Computed values

[harmonic transition-state theory on rev-vdW-DF2] reaction Ru(C2H5)Cp(CO)2* → Ru(C2H5)(CO)2* + (Cp)* on Ru(10-15) (remark: this method missed its lab check on barriers; an earlier saddle may be higher; only an estimate, as no saddle converged): log10 of the forward rate constant in s⁻¹ at 200 °C = 6.4, log10 of the forward rate constant in s⁻¹ at 300 °C = 7.7, log10 of the forward rate constant in s⁻¹ at 400 °C = 8.6, lg(k_rev/s⁻¹) at 300 °C, site-normalised, unit coverages = -11.0, reactive sticking coefficient at 300 °C (log10) = 0.0